| crystal | space group | system | method | bulk modulus B0 [GPa] |
|---|---|---|---|---|
| Ta2W3C2N3 | Pm | - | SevenNet-l3i5 (machine-learned potential) | 352 |
| K₂ZrWO₆ | P4/mmm | - | PET-OMat-S (machine-learned potential) | 146 |
| Cd₃S₂Se | P3m1 | under an applied pressure of 3 GPa | PET-OMat-S (machine-learned potential) | 64 |
| NaThCuS₃ | Cmcm | - | DFT-PBEsol | 38 |
| MgAl2HfO6 | P4/mmm | - | MACE-MPA-0 (machine-learned potential) | 199 |
| ScAl₃O₆ | R3̄ | - | rigid-ion Morse (force field) | 253 |
| In3AlGaSb5 | Cm | - | MACE-MPA-0 (machine-learned potential) | 44 |
| MoSn₂ | P6₂22 | - | DFT-PBE | 117 |
| ordered AlAs₀.₅Sb₀.₅ | R3m | - | PET-MAD-S 1.6 (machine-learned potential) | 58 |
| Cs₂AuTlI₆ | P4/mmm | - | PET-OMat-S (machine-learned potential) | 12 |
| Li₃Au | Fm3̄m | - | PBE+D4 | 37 |
| KSrI3 | P4/mbm | - | PET-OMAD-S (machine-learned potential) | 15 |